Computed values

Cd4ZnSe2Te3(0 1 0) (Imm2, No. 44), film thickness 4.4 Å by sX-LDA -> calculated bandgap energy 2.22 eV
MgFeIr2(1 1 0) (Fm-3m, No. 225), film thickness 4.3 Å by HSE -> calculated bandgap energy 0.00 eV
Ca4CuSe5 (Immm, No. 71) by LDA -> calculated bandgap energy 0.00 eV
MnAl2Ge, (001)-oriented slab, roughly 8 angstroms thick, using the ordered phase's crystallographic axes, outermost aluminum atoms replaced by gallium by GGA-PBEsol -> calculated bandgap energy 0.00 eV